With r²SCAN+rVV10, we obtain for Cs3LaTm2Te6 (C2/m) a hole mass (along a) of 0.44 m_e, a hole mass (along b) of 0.45 m_e and a hole mass (normal to the ab plane) of 3.0 m_e.
With r²SCAN+rVV10, we obtain for monoclinic CuHO6P2 (No. 15) a hole mass (at 3° from the normal to the ab plane) of 6.2 m_e, a hole mass (along b) of 9.5 m_e and a hole mass (at 3° from a) of 11 m_e.
With r²SCAN+rVV10, we obtain for monoclinic Cs3Np2Se6U (No. 12) a hole mass (along a) of 1.4 m_e and a hole mass (along b) of 6.0 m_e.
Calculations on UOI3 (C2/m) with r²SCAN+rVV10 yield a hole mass (along b) of 0.54 m_e, a hole mass (at 14° from a) of 3.8 m_e and a hole mass (at 14° from the normal to the ab plane) of 13 m_e.
Calculations on monoclinic AgCrHfS4 (No. 10) with DFT (r2SCAN) yield a hole mass (at 12° from [101]) of 0.27 m_e, a hole mass (at 10° from [10−1]) of 0.83 m_e and a hole mass (along b) of 1.6 m_e.
With r²SCAN+rVV10, we obtain for monoclinic UO2(H2PO2)2·H2O (No. 14) a hole mass (at 5° from the normal to the ab plane) of 3.3 m_e, a hole mass (along b) of 5.3 m_e and a hole mass (at 5° from a) of 6.0 m_e.
Calculations on rhombohedral Li3Se8Sm3Zr (No. 166) with r²SCAN+rVV10 yield a hole mass (in the ab plane) of 2.1 m_e and a hole mass (along c) of 0.35 m_e.
With r²SCAN+rVV10, we obtain for monoclinic AcLaS4Tl2 (No. 10) a hole mass (normal to the ab plane) of 0.30 m_e, a hole mass (along b) of 0.58 m_e and a hole mass (along a) of 0.59 m_e.
Calculations on monoclinic CaNbO8P2 (No. 12) with DFT (r2SCAN) yield a hole mass (along b) of 6.0 m_e and a hole mass (along a) of 30 m_e.
Calculations on Ag7AlF12 (P-1) with DFT (r2SCAN) yield a hole mass (at 21° from [110]) of 16 m_e, a hole mass (at 12° from [1−1−1]) of 19 m_e and a hole mass (at 8° from [1−11]) of 30 m_e.
With DFT (r2SCAN), we obtain for orthorhombic CaGaInO4 (No. 63) a hole mass (along a) of 0.97 m_e, a hole mass (along c) of 8.8 m_e and a hole mass (along b) of 21 m_e.
Calculations on rhombohedral BrCa4HN2 (No. 166) with DFT (r2SCAN) yield a hole mass (in the ab plane) of 4.6 m_e.
With r²SCAN+U, we obtain for trigonal F6NiSrZn (No. 163) a hole mass (in the ab plane) of 31 m_e.
Calculations on monoclinic Gd2O7V2 (No. 5) with r²SCAN+U yield a hole mass (at 11° from [10−1]) of 2.7 m_e, a hole mass (along b) of 6.0 m_e and a hole mass (at 21° from the normal to the ab plane) of 6.5 m_e.
Calculations on Fe2Ge3O8 (C2/m) with r²SCAN+U yield a hole mass (along b) of 4.8 m_e.
With r²SCAN+rVV10, we obtain for monoclinic Ba2Se4Te (No. 11) a hole mass (along [101]) of 0.37 m_e, a hole mass (at 12° from [10−1]) of 4.0 m_e and a hole mass (along b) of 6.5 m_e.
Calculations on Li2MgCdAs2 (P-4m2) with DFT (r2SCAN) yield a hole mass (in the ab plane) of 0.44 m_e and a hole mass (along c) of 0.55 m_e.
Calculations on Zn3PI3 (Pm) with r²SCAN+rVV10 yield a hole mass (along b) of 0.66 m_e, a hole mass (along c) of 1.1 m_e and a hole mass (along a) of 1.9 m_e.
Calculations on monoclinic Cl7Dy2K (No. 14) with r²SCAN+rVV10 yield a hole mass (along a) of 3.6 m_e, a hole mass (along c) of 5.8 m_e and a hole mass (along b) of 26 m_e.
Calculations on rhombohedral K2Np3PbS8 (No. 160) with r²SCAN+rVV10 yield a hole mass (in the ab plane) of 15 m_e and a hole mass (along c) of 27 m_e.
Calculations on orthorhombic zinc(II) oxide (No. 62) with DFT (r2SCAN) yield a hole mass (along b) of 0.87 m_e, a hole mass (along a) of 1.2 m_e and a hole mass (along c) of 4.7 m_e. Experiment gives ZnO (wurtzite, P63mc) a hole mass of 0.59 m_e (in the basal plane, A valence band) and a hole mass of 0.59 m_e (along c, 300 K).
With r²SCAN+rVV10, we obtain for rhombohedral tribarium diantimonide (No. 167) a hole mass (in the ab plane) of 1.6 m_e and a hole mass (along c) of 1.8 m_e.
Calculations on monoclinic Cl6NbRb (No. 15) with r²SCAN+rVV10 yield a hole mass (at 19° from [101]) of 4.6 m_e, a hole mass (at 18° from [10−1]) of 7.4 m_e and a hole mass (along b) of 8.9 m_e.
With DFT (r2SCAN), we obtain for Ti(SO4)2 (R3) a hole mass (in the ab plane) of 31 m_e and a hole mass (along c) of 14 m_e.
With DFT (r2SCAN), we obtain for SrTiSi3O9 (P-6c2) a hole mass (in the ab plane) of 7.3 m_e and a hole mass (along c) of 1.2 m_e.
With r²SCAN+rVV10, we obtain for monoclinic C18H10S2 (No. 14) a hole mass (along b) of 7.5 m_e and a hole mass (at 20° from the normal to the ab plane) of 44 m_e.
With r²SCAN+rVV10, we obtain for triclinic C14H16O4S (No. 2) a hole mass (at 9° from the normal to the bc plane) of 5.9 m_e and a hole mass (at 2° from b) of 17 m_e.
Calculations on monoclinic Br6Na2Tc (No. 14) with r²SCAN+rVV10 yield a hole mass (along c) of 3.4 m_e, a hole mass (along b) of 4.0 m_e and a hole mass (normal to the bc plane) of 6.8 m_e.
With r²SCAN+rVV10, we obtain for trigonal AsF6LiSn (No. 143) a hole mass (in the ab plane) of 8.8 m_e and a hole mass (along c) of 3.8 m_e.
Calculations on monoclinic AgCa2O6Sb (No. 11) with DFT (r2SCAN) yield a hole mass (at 10° from [10−1]) of 1.9 m_e, a hole mass (along b) of 7.9 m_e and a hole mass (at 14° from [101]) of 11 m_e.
With r²SCAN+rVV10, we obtain for monoclinic Ba3S7Sb2 (No. 15) a hole mass (along b) of 2.0 m_e, a hole mass (at 6° from c) of 3.8 m_e and a hole mass (at 6° from the normal to the bc plane) of 16 m_e.
Calculations on trigonal CsO6SbTe (No. 149) with DFT (r2SCAN) yield a hole mass (in the ab plane) of 4.3 m_e and a hole mass (along c) of 5.8 m_e.